First-principles data

ordered GeS₁.₂₅Se₀.₇₅ (P1), under an applied pressure of 4 GPa by PBE+D3(BJ) (remark: doubtful) → mean density of states in a window of roughly ±0.4 eV centred on E_F 0.181 states/eV per atom
Ge₂ZrSiO₆ (Amm2) by DFT (r2SCAN) → enthalpy of formation -2.3 eV/atom
Ga₅AlPAs₅ (Pm) by HSEsol → calculated minimum direct band gap 1.350 eV
ordered AlTe₀.₅Se₀.₂₅S₀.₂₅ (P3m1) by SevenNet-l3i5+D3(BJ) (machine-learned potential) → stiffness matrix element C44 5.39 GPa, ν (Hill average) 0.320
TaRuRhCo (Pmmm), under an applied pressure of 7.5 GPa by r2SCAN+rVV10 → mean density of states in a window of roughly ±0.2 eV centred on E_F 0.797 states/eV per atom, Fermi-surface average of v_F 4.135 10⁵ m/s
BaSr₂Ti₃O₉ (Cmmm), -1% (001) biaxial strain by BLYP → calculated band gap E_g 1.8 eV
Li₂CuTeS₃I (Cm) by PBEsol0 (remark: doubtful: the step to a band edge, which was taken from another method's bands, may not hold here) → calculated band gap E_g 2.6 eV
Zn₃InGaO₆ (R3m) by DFT (PBE) → lattice parameter a 3.339 Å, cell parameter along the c axis 42.05 Å, density 5.849 g cm⁻³, ⟨d_NN⟩ 2.003 Å, shortest center-to-vertex distance in the O coordination polyhedron 1.928 Å, longest O–X distance (X = first-shell neighbor) 2.219 Å
PbHg₃Se₂Te₂ (Cm) by DFT (PBEsol) → density 7.656 g cm⁻³, ⟨d_NN⟩ 2.711 Å, lattice parameter a 16.71 Å, unit-cell edge length b 4.489 Å, cell parameter along the c axis 7.592 Å, interaxial angle β in the conventional cell 111.5 deg
potassium azide (KN₃) (P4/mmm) by DFT-LDA → average electron effective mass 0.66 mₑ
TiNb₂CN₂ (P3m1), uniaxial strain ε = -2.4% along [112̄0] by DFT (PBEsol) → average volume per atom 10 Å^3/atom
Pb2HfTiO6 (I4mm), -1% biaxial strain in the (100) plane by DFT (r2SCAN) → average volume per atom 13 Å^3/atom
TaNbCN (R3m), -1% (0001) biaxial strain by DFT (PBEsol) → average volume per atom 11 Å^3/atom
MnFePtPd5 (Pmmm), on the lattice of MnFePtNi5 by DFT (PBE) → spin polarization around the Fermi energy 3.68 %, largest on-site spin moment 3.316 μ_B
1T-hafnium diselenide (P3̄m1), +0.5% (0001) biaxial strain by PBE+D3(BJ) → strain energy per atom 0.329 meV per atom, average in-plane normal stress (+ tensile, − compressive) 0.695 GPa
L12 HfRh₃ by PET-OMat-S (machine-learned potential) (remark: without LO-TO splitting) → top zone-centre optical mode 200 cm-1
Na₂SrGeS₄ (I4̄2m), +3% strain along [001], no Poisson relaxation by DFT (PBEsol) → strain energy per atom 3.303 meV per atom, uniaxial stress σ (positive in tension) 1.656 GPa
MgCd₂Te₃ (I4̄m2) by DFT-LDA → average volume per atom 32 Å^3/atom
HfSSe (R3m) by DFT (PBE) → average volume per atom 25 Å^3/atom
SiGe5C2 (P3m1) by DFT (r2SCAN) → mean density of states in a window of roughly ±0.4 eV centred on E_F 0.280 states/eV per atom
SnGeSi₁₂ (R3m) by PET-MAD-S 1.6 (machine-learned potential) → average volume per atom 21 Å^3/atom
MnFe2Co2 (Fmmm), +2.25% biaxial strain in the (001) plane, other dimensions held by DFT (PBEsol) → ⟨d_NN⟩ 2.425 Å, shortest center-to-vertex distance in the Fe coordination polyhedron 2.424 Å, longest Fe–X distance (X = first-shell neighbor) 2.474 Å
ordered InGa₀.₅Al₀.₅S₃ (P6̄m2) by GW (G0W0@PBE) → calculated minimum direct band gap 1.242 eV
Mg₂LiPd (Fm3̄m) by DFT (PBE) → enthalpy of formation -0.5 eV/atom